tetragonal YSi2 (001) on a HfSiS (001) substrate by r2SCAN+rVV10 => interfacial work of separation 0.44 J/m^2, d_min (film–substrate) 2.81 Å, CPD -0.31 eV
Ti2AlN (10-10) on an YPO4 (100) substrate by r2SCAN+rVV10 => d_min (film–substrate) 2.04 Å, interface dipole potential 0.31 eV
HoMg (110) on a V3Ge (110) substrate by r2SCAN+rVV10 => interfacial work of separation 2.96 J/m^2, d_min (film–substrate) 2.65 Å, CPD -0.18 eV
ScPd3/InP (100) stack by r2SCAN with HSE06 band edges (remark: this method failed its lab check) => barrier height ΦBn 0.25 eV, barrier height ΦBp 1.08 eV
ZrGa2/Si (110) stack by r2SCAN with HSE06 band edges (remark: this method failed its lab check) => barrier height ΦBn 0.40 eV, barrier height ΦBp 0.71 eV
Sr2TiO4 (001) (K2NiF4 structure)–Cu (111) interface by r2SCAN+rVV10 (remark: this method failed a lab check: a work of adhesion's change between two substrates) => interfacial work of separation 0.99 J/m^2, Wad (capped at 2γ_metal) 0.99 J/m^2, equilibrium wetting angle θeq 118 deg
TaN (10-10) [P-6m2] on an In6WO12 (11-20) substrate by r2SCAN+rVV10 => d_min (film–substrate) 1.87 Å, interface dipole potential 1.56 eV
β-Al1.25In0.5Ga0.25O3/β-Ga1.75In0.25O3 grown on β-Ga1.75In0.25O3(010) by a dielectric-dependent hybrid + spin-orbit coupling (remark: this method failed a lab check: barrier for holes) => ΔEv (β-Al1.25In0.5Ga0.25O3 relative to β-Ga1.75In0.25O3) -0.098 eV